Ba3Cr2O5F2 in I4/mmm was studied in PBE+U, where its largest spin moment on one atom equals 2.860 μB.
ScCuCr₂S₄ in P4/mmm (under an applied pressure of 5 GPa) was studied in RPBE, where its largest spin moment on one atom equals 0.424 μB.
Within PBE, MnFeC₂O₆ in R-3 (+3% equibiaxial strain in (0001), other strain components zero) is found to have a largest spin moment on one atom of 4.275 μB and a mean in-plane stress, positive in tension of 7.188 GPa.
Within PBEsol, Mo₄AlSe₈ in F-43m (initial structure: F-43m) is found to have a largest spin moment on one atom of 0.161 μB.
Sr₂TiMnO₆ in Fm-3m was studied in PBE (remark: not the ground state), where its largest spin moment on one atom equals 2.469 μB.
A sheet of NiSnO2Cl2 (+0.75% uniaxial strain along a shortest lattice vector) was studied in revPBE, where its largest spin moment on one atom equals 1.565 μB, its energy relative to the unstrained cell equals 0.345 meV/atom and its uniaxial stress, positive in tension equals 0.793 N/m.
Within r2SCAN, LiFeZr₂O₆ in Pmm2 (under an applied pressure of 8 GPa) is found to have a largest spin moment on one atom of 4.068 μB.
EuY₂Ni₉Ga₆ in P6/mmm was studied in PBE+U, where its largest spin moment on one atom equals 6.730 μB.
MnCoO3 in R-3 was studied in PBEsol, where its largest spin moment on one atom equals 2.647 μB.
Within PBEsol, Sr₂GaMnO₅F in Pmmm (shear strain of +4.5% between the [100] and [001] directions) (remark: not the ground state) is found to have a largest spin moment on one atom of 2.329 μB, an energy relative to the unstrained cell of 8.285 meV/atom and a shear stress of 5.217 GPa.
Mg₃Fe₂Ga in Fd-3m was studied in PBE, where its largest spin moment on one atom equals 2.310 μB.
Within PBE, LuNi₃Ga₂ in P-62m is found to have a largest spin moment on one atom of 0.000 μB.